Crystal & System & Functional & ΔE vs. the undeformed cell [meV atom⁻¹] & Half-trace of the in-plane stress tensor (compression negative) [GPa] \\
\hline
2H-cuprous chromite & (0001) in-plane biaxial strain of +1.5%, no out-of-plane cell relaxation & rigid-ion Morse (force field) & 4.920 & 4.530 \\